Simulation summary

Calculations on SrS3 (Aea2) (+2.4% biaxial strain in the (001) plane) with vdW-DF3-opt1 yield a hole effective mass (harmonic mean over directions) of 0.738 m₀.

Calculations on ZnMgSe2 (Cm) (Cm atomic arrangement) with DFT-r2SCAN yield a hole effective mass (harmonic mean over directions) of 0.433 m₀ and a configurational energy (Pmc21 ordering taken as zero) of 2.319 meV per atom.

Calculations on MgSn3O4 (I4mm) (in the unit cell of CdSn3O4) with rVV10 (remark: doubtful) yield a hole effective mass (harmonic mean over directions) of 2.774 m₀.

With DFT-PBEsol, we obtain for ZnMn2TiO6 (R3) ((0001) plane strained biaxially by +1.5%) a hole effective mass (harmonic mean over directions) of 1.449 m₀, a max. atomic spin moment m_s of 3.815 Bohr magnetons, a strain energy E_s of 4.736 meV per atom and an average in-plane normal stress (+ tensile, − compressive) of 5.065 GPa.

With OFR2, we obtain for chalcopyrite cadmium silicon diphosphide ((001) plane strained biaxially by -1.5%) a hole effective mass (harmonic mean over directions) of 0.303 m₀, a strain energy E_s of 3.305 meV per atom and an average in-plane normal stress (+ tensile, − compressive) of -1.613 GPa. As measured, unstrained CdSiP2 (chalcopyrite, I-42d) has a hole mass of 0.7 m_e.

With TASK, we obtain for Li2BaGeSTeSe2 (Cm) a hole effective mass (harmonic mean over directions) of 0.857 m₀.

With DFT-r2SCAN, we obtain for orthorhombic tridymite (silicon dioxide) (C2221) (uniaxial strain ε = -2% along [100]) (remark: doubtful) a hole effective mass (harmonic mean over directions) of 2.729 m₀.

With DFT-PBEsol, we obtain for AuInGeSe4 (I-4) (on the lattice of AgInGeSe4) a hole effective mass (harmonic mean over directions) of 0.133 m₀.